Relaxed structures from a DFT study of Zn on Ga's site at the As core of the Lomer edge dislocation in GaAs (F-43m)

They can include metastable forms and reference structures, such as a clean host or a free molecule. Learned potentials proposed many of the starting structures, and made any amorphous part.

The defect in the dipole's cell (As280Ga279Zn, charge -1), relaxed in r2SCAN:
560
Lattice="19.9079 -20.1493 -2.0116 19.9108 20.1493 1.9971 0 0 16.0337" pbc="T T T"
Ga 19.945 -18.001 -0.011
As 22.043 -16.564 -0.008
As 18.075 -16.503 -0.005
Ga 24.433 -12.283 -0.009
Ga 20.442 -12.248 -0.007
Ga 16.545 -12.144 -0.007
Ga 12.631 -11.981 -0.006
As 26.513 -10.884 -0.01
As 18.531 -10.754 -0.006
As 22.455 -10.81 -0.009
As 10.615 -10.674 -0.004
As 14.638 -10.679 -0.006
Ga 8.631 -6.675 -0.003
Ga 12.597 -6.675 -0.005
Ga 16.499 -6.564 -0.006
Ga 20.372 -6.474 -0.008
Ga 24.388 -6.463 -0.01
Ga 28.486 -6.369 -0.011
Ga 32.581 -6.374 -0.012
As 10.614 -5.362 -0.004
As 6.725 -5.224 -0.003
As 14.504 -5.224 -0.005
As 18.357 -5.037 -0.007
As 22.323 -5.027 -0.008
As 26.367 -4.972 -0.01
As 34.686 -4.972 -0.012
As 30.535 -4.848 -0.011
Ga 9.398 -1.238 -0.004
Ga 11.832 -1.239 -0.004
Ga 5.55 -0.822 -0.002
Ga 15.678 -0.822 -0.006
Ga 1.536 -0.74 -0.001
Ga 19.694 -0.742 -0.007
Ga 23.735 -0.696 -0.009
Zn 33.236 -0.659 -0.01
Ga 37.296 -0.671 -0.014
Ga 27.846 -0.608 -0.01
Ga 32.253 2.667 1.944
As 19.544 -19.404 1.994
Ga 18.292 -15.094 1.997
Ga 22.256 -15.141 1.996
As 20.329 -13.67 1.998
As 24.346 -13.737 1.995
As 16.473 -13.52 1.998
Ga 18.531 -9.36 1.998
Ga 22.458 -9.364 1.995
Ga 26.505 -9.392 1.994
Ga 10.615 -9.332 2
Ga 14.627 -9.333 1.998
As 8.605 -8.017 2.001
As 12.624 -8.016 1.999
As 16.578 -7.933 1.998
As 20.472 -7.899 1.997
As 24.468 -7.927 1.994
As 28.515 -7.875 1.992
Ga 10.614 -4.03 2
Ga 6.841 -3.862 2.001
Ga 14.387 -3.863 1.999
Ga 18.163 -3.624 1.997
Ga 22.138 -3.594 1.995
Ga 26.242 -3.51 1.992
Ga 34.79 -3.518 2.003
Ga 30.59 -3.359 2.008
As 8.79 -2.512 2
As 12.439 -2.514 2
As 5.116 -2.215 2.002
As 16.111 -2.214 1.998
As 20.052 -2.148 1.997
As 24.066 -2.118 1.994
As 36.97 -2.117 1.983
As 28.246 -2.024 1.991
As 32.815 -2.026 1.984
Ga 8.181 1.909 2.002
Ga 13.049 1.91 1.999
Ga 4.051 2.099 2.003
Ga 17.18 2.098 1.997
Ga 21.193 2.146 1.996
Ga 25.133 2.205 1.993
Ga 35.933 2.203 1.958
Ga 28.793 2.69 1.992
As 10.616 3.105 2
As 6.239 3.467 2.002
As 14.992 3.466 1.999
As 19.097 3.583 1.997
As 23.069 3.637 1.996
As 26.768 3.938 1.996
As 34.279 3.924 1.99
As 30.531 4.281 1.996
Ga 8.602 7.718 2.001
Ga 12.633 7.718 2
Ga 16.709 7.865 1.998
Ga 20.701 7.899 1.997
Ga 24.595 8.009 1.995
Ga 28.51 8.171 1.994
As 10.617 9.241 2
As 14.63 9.263 1.999
As 18.687 9.335 1.998
As 22.608 9.397 1.996
As 26.502 9.471 1.995
Ga 24.64 13.587 1.995
Ga 16.752 13.686 1.999
Ga 20.765 13.677 1.997
As 18.815 15.123 1.998
As 22.782 15.112 1.996
Ga 19.941 -18.006 3.998
As 22.038 -16.566 3.999
As 18.066 -16.513 3.999
Ga 24.432 -12.283 3.999
Ga 20.441 -12.249 4.002
Ga 16.544 -12.144 4.001
Ga 12.632 -11.979 4.003
As 26.512 -10.885 3.998
As 18.531 -10.754 4.002
As 22.454 -10.811 4
As 10.615 -10.673 4.005
As 14.638 -10.677 4.003
Ga 8.631 -6.674 4.005
Ga 12.597 -6.674 4.003
Ga 16.498 -6.564 4.002
Ga 20.371 -6.475 4
Ga 24.385 -6.465 3.998
Ga 28.475 -6.381 4
Ga 32.581 -6.384 4.001
As 10.614 -5.362 4.004
As 6.725 -5.223 4.005
As 14.503 -5.224 4.003
As 18.356 -5.037 4.001
As 22.321 -5.027 4
As 26.364 -4.973 3.996
As 34.693 -4.988 4
As 30.524 -4.867 4
Ga 9.396 -1.238 4.004
Ga 11.831 -1.238 4.004
Ga 5.547 -0.822 4.006
Ga 15.678 -0.822 4.002
Ga 1.529 -0.741 4.005
Ga 19.695 -0.743 4.001
Ga 23.735 -0.698 3.998
Ga 37.301 -0.698 3.985
Ga 27.833 -0.621 3.989
Ga 33.207 -0.65 3.981
As 7.746 0.528 4.006
As 13.481 0.528 4.003
As 3.671 0.694 4.007
As 17.555 0.694 4.001
As 21.589 0.744 4
As 25.628 0.817 3.998
As 35.413 0.821 3.979
As 29.29 1.347 3.994
As 31.777 1.346 3.981
Ga 10.616 4.632 4.005
Ga 6.402 4.91 4.006
Ga 14.831 4.909 4.003
Ga 18.884 5.007 4.001
Ga 22.852 5.052 4
Ga 26.679 5.308 4
Ga 34.369 5.298 3.988
Ga 30.527 5.578 3.997
As 8.581 6.212 4.005
As 12.651 6.211 4.004
As 16.795 6.41 4.002
As 20.813 6.475 4.001
As 24.664 6.632 4
As 28.516 6.838 3.999
As 32.537 6.838 3.997
Ga 10.619 10.748 4.005
Ga 14.64 10.755 4.004
Ga 18.684 10.782 4.002
Ga 22.608 10.791 4
Ga 26.513 10.817 3.999
As 16.675 12.219 4.002
As 24.562 12.218 3.999
As 12.631 12.271 4.004
As 20.667 12.25 4.001
Ga 22.973 16.526 4
Ga 18.992 16.561 4
As 21.085 18.001 3.999
As 19.545 -19.404 6.005
Ga 18.286 -15.101 6.005
Ga 22.253 -15.143 6.004
As 20.325 -13.673 6.005
As 24.344 -13.738 6.003
As 16.474 -13.52 6.007
Ga 18.531 -9.361 6.006
Ga 22.458 -9.364 6.003
Ga 26.502 -9.396 6.003
Ga 10.615 -9.331 6.009
Ga 14.627 -9.332 6.007
As 8.605 -8.016 6.01
As 12.624 -8.016 6.008
As 16.579 -7.932 6.007
As 20.471 -7.899 6.005
As 24.467 -7.928 6.002
As 28.511 -7.881 6.003
Ga 10.614 -4.03 6.008
Ga 6.842 -3.862 6.009
Ga 14.386 -3.863 6.008
Ga 18.162 -3.624 6.005
Ga 22.136 -3.595 6.004
Ga 26.231 -3.518 6.001
Ga 34.821 -3.526 5.999
Ga 30.536 -3.37 6.001
As 8.79 -2.512 6.008
As 12.438 -2.513 6.009
As 5.116 -2.215 6.011
As 16.111 -2.214 6.006
As 20.051 -2.148 6.005
As 24.064 -2.118 6.003
As 36.982 -2.117 5.996
As 28.231 -2.023 6
As 32.822 -2.026 6.006
Ga 8.178 1.909 6.01
Ga 13.049 1.909 6.007
Ga 4.047 2.097 6.011
Ga 17.181 2.097 6.005
Ga 21.195 2.145 6.004
Ga 25.134 2.203 6.002
Ga 35.914 2.196 5.986
Ga 28.797 2.679 5.998
Ga 32.26 2.674 5.99
As 10.615 3.105 6.008
As 6.237 3.466 6.01
As 14.993 3.465 6.007
As 19.099 3.582 6.005
As 23.071 3.636 6.004
As 26.773 3.932 6.002
As 34.281 3.932 5.999
As 30.529 4.277 6.001
Ga 8.601 7.717 6.009
Ga 12.633 7.716 6.008
Ga 16.71 7.864 6.007
Ga 20.702 7.899 6.005
Ga 24.595 8.009 6.004
Ga 28.51 8.171 6.003
As 10.617 9.24 6.008
As 14.63 9.262 6.007
As 18.688 9.335 6.006
As 22.608 9.397 6.004
As 26.502 9.472 6.004
Ga 24.641 13.587 6.003
Ga 16.761 13.676 6.011
Ga 20.767 13.676 6.005
As 18.817 15.123 6.004
As 22.782 15.112 6.004
Ga 19.941 -18.006 8.012
As 22.038 -16.566 8.009
As 18.066 -16.513 8.011
Ga 24.431 -12.285 8.007
Ga 20.44 -12.249 8.008
Ga 16.543 -12.144 8.012
Ga 12.632 -11.979 8.012
As 26.51 -10.888 8.006
As 18.531 -10.754 8.01
As 22.454 -10.811 8.007
As 10.615 -10.673 8.012
As 14.638 -10.677 8.011
Ga 8.631 -6.674 8.014
Ga 12.597 -6.674 8.012
Ga 16.498 -6.564 8.011
Ga 20.37 -6.475 8.009
Ga 24.383 -6.467 8.007
Ga 28.472 -6.383 8.006
Ga 32.582 -6.385 8.005
As 10.614 -5.362 8.013
As 6.725 -5.223 8.014
As 14.503 -5.224 8.012
As 18.356 -5.037 8.01
As 22.321 -5.027 8.008
As 26.362 -4.975 8.007
As 34.691 -4.98 8.005
As 30.525 -4.862 8.006
Ga 9.396 -1.238 8.013
Ga 11.831 -1.238 8.013
Ga 5.546 -0.822 8.015
Ga 15.679 -0.822 8.01
Ga 1.53 -0.743 8.016
Ga 19.695 -0.743 8.01
Ga 23.734 -0.699 8.008
Ga 37.31 -0.702 8.003
Ga 27.829 -0.623 8.007
Ga 33.225 -0.627 8.005
As 7.746 0.528 8.014
As 13.481 0.528 8.011
As 3.671 0.694 8.016
As 17.555 0.694 8.009
As 21.589 0.744 8.009
As 25.628 0.817 8.008
As 35.421 0.82 8.003
As 29.286 1.346 8.006
As 31.773 1.347 8.005
Ga 10.615 4.631 8.013
Ga 6.4 4.909 8.014
Ga 14.831 4.908 8.011
Ga 18.885 5.006 8.01
Ga 22.853 5.051 8.009
Ga 26.682 5.304 8.007
Ga 34.371 5.3 8.005
Ga 30.528 5.574 8.006
As 8.58 6.211 8.013
As 12.651 6.21 8.012
As 16.795 6.409 8.01
As 20.815 6.474 8.009
As 24.666 6.63 8.007
As 28.518 6.836 8.007
As 32.537 6.837 8.005
Ga 10.617 10.743 8.014
Ga 14.641 10.75 8.013
Ga 18.687 10.779 8.012
Ga 22.608 10.791 8.008
Ga 26.513 10.818 8.007
As 16.678 12.213 8.013
As 24.561 12.218 8.007
As 12.63 12.265 8.014
As 20.667 12.25 8.009
Ga 22.974 16.526 8.009
Ga 19.001 16.554 8.009
As 21.086 18.001 8.008
As 19.544 -19.404 10.017
Ga 18.292 -15.094 10.014
Ga 22.256 -15.142 10.013
As 20.329 -13.67 10.012
As 24.346 -13.737 10.012
As 16.473 -13.52 10.016
Ga 18.531 -9.361 10.014
Ga 22.457 -9.365 10.012
Ga 26.502 -9.396 10.01
Ga 10.615 -9.332 10.017
Ga 14.627 -9.334 10.016
As 8.605 -8.017 10.018
As 12.624 -8.016 10.016
As 16.578 -7.933 10.015
As 20.472 -7.899 10.013
As 24.467 -7.928 10.012
As 28.511 -7.881 10.009
Ga 10.614 -4.03 10.017
Ga 6.842 -3.862 10.018
Ga 14.386 -3.863 10.016
Ga 18.162 -3.624 10.014
Ga 22.136 -3.595 10.013
Ga 26.231 -3.518 10.012
Ga 34.821 -3.526 10.01
Ga 30.536 -3.37 10.01
As 8.789 -2.512 10.017
As 12.438 -2.513 10.017
As 5.116 -2.215 10.02
As 16.111 -2.214 10.015
As 20.051 -2.148 10.014
As 24.064 -2.118 10.013
As 36.982 -2.117 10.01
As 28.231 -2.023 10.013
As 32.822 -2.026 10.004
Ga 8.178 1.909 10.019
Ga 13.049 1.909 10.015
Ga 4.047 2.097 10.021
Ga 17.181 2.097 10.014
Ga 21.195 2.145 10.013
Ga 25.134 2.204 10.015
Ga 35.914 2.196 10.02
Ga 28.797 2.679 10.014
Ga 32.26 2.674 10.02
As 10.615 3.104 10.017
As 6.236 3.466 10.019
As 14.993 3.465 10.016
As 19.099 3.582 10.014
As 23.071 3.636 10.014
As 26.773 3.932 10.011
As 34.28 3.932 10.011
As 30.529 4.277 10.011
Ga 8.6 7.715 10.018
Ga 12.633 7.714 10.016
Ga 16.711 7.862 10.015
Ga 20.703 7.897 10.013
Ga 24.595 8.009 10.011
Ga 28.511 8.171 10.01
As 10.616 9.237 10.017
As 14.631 9.259 10.016
As 18.69 9.331 10.015
As 22.609 9.397 10.012
As 26.503 9.472 10.011
Ga 24.641 13.587 10.012
Ga 16.761 13.677 10.015
Ga 20.768 13.675 10.014
As 18.818 15.122 10.014
As 22.782 15.112 10.013
Ga 19.945 -18.001 12.021
As 22.043 -16.564 12.017
As 18.075 -16.503 12.015
Ga 24.433 -12.283 12.016
Ga 20.442 -12.248 12.017
Ga 16.545 -12.144 12.02
Ga 12.631 -11.981 12.022
As 26.512 -10.884 12.016
As 18.531 -10.754 12.018
As 22.455 -10.81 12.016
As 10.615 -10.674 12.021
As 14.638 -10.679 12.02
Ga 8.631 -6.675 12.022
Ga 12.597 -6.675 12.02
Ga 16.498 -6.564 12.019
Ga 20.371 -6.475 12.017
Ga 24.385 -6.465 12.016
Ga 28.475 -6.381 12.012
Ga 32.581 -6.384 12.009
As 10.614 -5.362 12.021
As 6.725 -5.224 12.022
As 14.503 -5.224 12.02
As 18.356 -5.037 12.018
As 22.321 -5.027 12.017
As 26.363 -4.974 12.017
As 34.693 -4.988 12.009
As 30.524 -4.868 12.011
Ga 9.396 -1.238 12.021
Ga 11.831 -1.238 12.021
Ga 5.547 -0.822 12.024
Ga 15.678 -0.822 12.019
Ga 1.529 -0.741 12.027
Ga 19.695 -0.743 12.018
Ga 23.735 -0.698 12.019
Ga 33.207 -0.65 12.029
Ga 37.302 -0.698 12.021
Ga 27.833 -0.621 12.024
As 7.746 0.528 12.023
As 13.481 0.528 12.02
As 3.671 0.694 12.025
As 17.555 0.694 12.018
As 21.589 0.744 12.018
As 25.628 0.817 12.019
As 35.413 0.821 12.027
As 29.29 1.347 12.019
As 31.777 1.346 12.029
Ga 10.616 4.631 12.021
Ga 6.401 4.909 12.023
Ga 14.831 4.908 12.02
Ga 18.885 5.006 12.019
Ga 22.852 5.052 12.018
Ga 26.679 5.308 12.014
Ga 34.369 5.298 12.021
Ga 30.527 5.577 12.015
As 8.581 6.211 12.022
As 12.651 6.21 12.021
As 16.795 6.409 12.02
As 20.814 6.475 12.018
As 24.664 6.632 12.015
As 28.517 6.838 12.014
As 32.537 6.838 12.013
Ga 10.617 10.743 12.02
Ga 14.641 10.75 12.019
Ga 18.687 10.779 12.018
Ga 22.609 10.791 12.016
Ga 26.513 10.817 12.015
As 16.678 12.213 12.018
As 20.668 12.25 12.018
As 24.562 12.217 12.016
As 12.63 12.265 12.019
Ga 22.974 16.526 12.018
Ga 19.001 16.554 12.02
As 21.086 18.001 12.019
As 19.555 -19.404 14.022
Ga 18.294 -15.094 14.022
Ga 22.257 -15.14 14.021
As 20.331 -13.669 14.022
As 24.347 -13.736 14.02
As 16.474 -13.52 14.023
Ga 18.531 -9.361 14.023
Ga 22.459 -9.364 14.021
Ga 26.506 -9.392 14.02
Ga 10.615 -9.332 14.025
Ga 14.627 -9.334 14.024
As 8.605 -8.017 14.026
As 12.624 -8.017 14.024
As 16.578 -7.933 14.024
As 20.472 -7.899 14.022
As 24.468 -7.927 14.02
As 28.515 -7.875 14.02
Ga 10.614 -4.03 14.025
Ga 6.841 -3.862 14.026
Ga 14.387 -3.863 14.024
Ga 18.163 -3.624 14.022
Ga 22.138 -3.594 14.021
Ga 26.242 -3.51 14.021
Ga 34.789 -3.517 14.006
Ga 30.591 -3.359 14.003
As 8.79 -2.512 14.025
As 12.439 -2.514 14.025
As 5.116 -2.215 14.028
As 16.111 -2.214 14.023
As 20.052 -2.149 14.022
As 24.066 -2.118 14.022
As 36.97 -2.117 14.023
As 28.247 -2.024 14.022
As 32.815 -2.025 14.027
Ga 8.18 1.909 14.027
Ga 13.049 1.909 14.024
Ga 4.051 2.099 14.029
Ga 17.18 2.098 14.022
Ga 21.193 2.146 14.022
Ga 25.133 2.205 14.024
Ga 35.933 2.203 14.047
Ga 28.793 2.69 14.021
As 10.616 3.105 14.026
As 6.239 3.467 14.027
As 14.992 3.465 14.024
As 19.098 3.583 14.023
As 23.069 3.637 14.022
As 26.768 3.938 14.017
As 34.279 3.924 14.019
As 30.531 4.28 14.016
Ga 8.601 7.717 14.026
Ga 12.633 7.716 14.025
Ga 16.71 7.864 14.024
Ga 20.702 7.899 14.022
Ga 24.595 8.008 14.02
Ga 28.51 8.171 14.019
As 10.617 9.24 14.026
As 14.63 9.262 14.025
As 18.688 9.335 14.024
As 22.608 9.397 14.021
As 26.502 9.471 14.019
Ga 24.641 13.587 14.02
Ga 16.761 13.676 14.02
Ga 20.767 13.676 14.023
As 18.817 15.122 14.025
As 22.782 15.112 14.022
Ga 32.253 2.666 14.065
As 7.749 0.528 16.031
As 13.481 0.528 16.028
As 3.677 0.695 16.033
As 17.555 0.694 16.026
As 21.587 0.745 16.026
As 25.627 0.816 16.025
As 35.41 0.829 16.02
As 31.766 1.288 16.022
As 29.289 1.366 16.023
Ga 10.616 4.632 16.03
Ga 6.402 4.91 16.031
Ga 14.831 4.909 16.028
Ga 18.884 5.007 16.027
Ga 22.851 5.053 16.026
Ga 26.679 5.307 16.024
Ga 34.372 5.297 16.021
Ga 30.525 5.574 16.023
As 8.582 6.212 16.031
As 12.651 6.211 16.029
As 16.794 6.41 16.028
As 20.813 6.476 16.026
As 24.664 6.632 16.024
As 28.516 6.838 16.023
As 32.536 6.835 16.022
Ga 10.619 10.748 16.029
Ga 14.64 10.755 16.028
Ga 18.684 10.782 16.028
Ga 22.608 10.791 16.025
Ga 26.513 10.817 16.024
As 16.676 12.219 16.029
As 24.562 12.217 16.024
As 12.631 12.271 16.029
As 20.667 12.25 16.027
Ga 22.973 16.526 16.026
Ga 18.992 16.561 16.029
As 21.085 18.001 16.027
